DFT results

With DFT-PBEsol, we obtain for a neutral missing Te atom (v_Te) (site 3 of 3) in a sheet of Ta2Te3 (simulation box of 30 atoms) a WF of 4.33 eV.